Calculated properties

In experiments on bulk Zr3N4 (cubic (c-Zr3N4), I-43d), the band gap is 1.6 eV. At the HSE level, a Zr3N4(11-20) slab [R-3m] (8.5 Å film) shows a calculated smallest direct gap of 1.802 eV.

According to GGA-PBEsol, Fe5Pt4Pd [P4/mmm] has a density of states within about 0.2 eV of the Fermi level of 0.645 states/eV per atom, a spin polarisation near the Fermi level of -38.65 % and a largest spin moment on one atom of 2.934 μB.

According to PBEsol+DMFT, the neutral Sn self-interstitial in V2SnO6 [P-31m] (27-atom cell) has a largest lasting moment of a d shell in the paramagnet of 1.346 μB and a largest instantaneous moment of a d shell of 1.859 μB.

At the r²SCAN level, a neutral Ge vacancy in La2InGe [Amm2] (28-atom cell) shows a density of states within about 0.4 eV of the Fermi level of 0.926 states/eV per atom.

According to BLYP, Cl substituting for S (next to 4 Ba and 2 La) in Ba5La3S8 [R-3m] (1 in 16) (remark: doubtful: it includes the strain energy of another functional's geometry) has a substitution energy of 0.79 eV.

At the SevenNet-0+D3(BJ) (machine-learned potential) level, ZrHf2S6 [P-31m] shows a bulk modulus of 44 GPa.

According to r2SCAN+SOC, the (110) surface of Sc2SiSe [Cmcm] (7.6 Å film) has a surface energy of 1.56 J/m².

At the PBEsol+DMFT level, Li2CrO2F [P-3m1] (remark: not the ground state) shows a largest lasting moment of a d shell in the paramagnet of 2.893 μB and a largest instantaneous moment of a d shell of 3.038 μB.

According to LDA, Ag substituting for Ge in alpha-GeTe (1 in 16) has a substitution energy of 0.25 eV.

At the GGA-PBEsol level, Zr substituting for Fe (4-fold site) in Fe3O4 [Fd-3m] (4.17% Zr) (remark: doubtful: the cells may be in different spin or electronic states, so their differences needn't come from the stated change) shows a density of states within about 0.4 eV of the Fermi level of 0.877 states/eV per atom, a spin polarisation near the Fermi level of -38.01 %, a net spin moment of the cell of 95.07 μB and a largest spin moment on one atom of 3.717 μB.

At the HSE level, the (110) surface of Y3PdAg2 [P4/mmm] (10.0 Å film) shows a work function of 3.20 eV.

At the GGA-PBEsol level, vanadium substituting for Hf in ScHfZr6 [Amm2] (1 in 4) shows a substitution energy of 1.07 eV.

According to r2SCAN+SOC, the (010) surface of Hf3Pt2PdZnIn2 [Amm2] (19.3 Å film) has a density of states within about 0.2 eV of the Fermi level of 0.481 states/eV per atom.

According to OFR2, a (100)-oriented film of YRh2Ga2 (about 8 Å thick (on the ordered crystal's own axes)) has a work function of 3.98 eV.

At the PET-OMat-S (machine-learned potential) level, a substitutional Co atom in α-Ti [P6_3/mmc] (1 in 36) shows a substitution energy of 0.36 eV.

At the rMS-RPBEl level, the neutral Sn self-interstitial in CdSnSe2 [P-1] (24-atom cell, from the pure elements) (remark: doubtful: it includes the strain energy of another functional's geometry) shows a formation energy of 2.40 eV.

At the HSE06+D3(BJ) level, ordered Si0.25Ge0.75S2 [P1] shows a mean electron effective mass of 0.81 electron masses.

According to HSE, Hf6NO [R-3] has a density of states within about 0.4 eV of the Fermi level of 0.342 states/eV per atom.

According to r2SCAN+D3(BJ)-ATM, the neutral Mo vacancy in HfMoO4 [Cmmm] (24-atom cell) has a net spin moment of the cell of 2 μB and a largest spin moment on one atom of 1.194 μB.

According to r2SCAN+SOC, an Au4Si(001) slab [C222_1] (3.9 Å film) (remark: doubtful: it includes the strain energy of another functional's geometry) has a surface energy of 1.24 J/m².

According to GGA-PBEsol, neutral Se on the Ag site in a sheet of AgSeO3 (20-atom cell, from the pure elements) has a formation energy of -2.11 eV.

According to GGA-PBEsol, Ca3VN3 [Cmcm] has a calculated widest gap near the Fermi level of 0.571 eV and a calculated gap between filled and empty levels of 0.571 eV.

According to r2SCAN+SOC, LaYPdCu [F-43m] (remark: doubtful) has a mean Fermi velocity of 4.293 10⁵ m/s.

In the lab, SnSe (Pnma) shows a shear modulus of 9.7 GPa (ultrasonic pulse echo) and a Young's modulus of 26.4 GPa (ultrasonic pulse echo). In the lab, SnSe (α, Pnma) shows a Poisson's ratio of 0.22. At the GGA-PBEsol level, rock-salt SnSe shows a shear modulus (Hill average) of 32.22 GPa, a Young's modulus (Hill average) of 80.88 GPa, an elastic constant C11 of 144.6 GPa, an elastic constant C12 of 10.28 GPa, an elastic constant C44 of 18.74 GPa and a Poisson's ratio (Hill average) of 0.255.

At the HSE level, a La2Pt3PdSn2(11-20) slab [P3m1] (4.6 Å film) shows a work function of 3.18 eV.

At the HSE level, Pb substituting for As in filled skutterudite LaRu4As12 [Im-3] (1 in 24) shows a substitution energy of 1.98 eV.

At the r²SCAN level, a neutral Cd vacancy (site 4 of 5) in PbCd5S3Te3 [Cm] (36-atom cell, from the pure elements) (remark: doubtful) shows a formation energy of 2.50 eV.

According to TM, an ordered RuGe0.5Si0.5(110) slab [Fm-3m] (6.3 Å film) has a density of states within about 0.2 eV of the Fermi level of 0.568 states/eV per atom.

At the HSE level, FeCo2 [P-3m1] shows a largest spin moment on one atom of 3.345 μB.

At the PET-OMat-S (machine-learned potential) level, HfPdSb [P-62m] shows a formation energy of -0.55 eV per atom.

According to GGA-PBEsol, Pd substituting for Pt (4-fold site) in Ca2Pt3AlSi4 [C222] (1 in 9) has a lattice constant a of 5.776 Å, a lattice constant b of 5.796 Å, a lattice constant c of 10.33 Å, a mean distance from the doped site to its 4 nearest neighbours of 2.552 Å and a change in volume per atom of 0.200 %.

At the r2SCAN+D3(BJ) level, an atomically thin sheet of Sb2Se3 [P2_1/c] (2 layers) shows a cleavage energy of 0.40 J/m².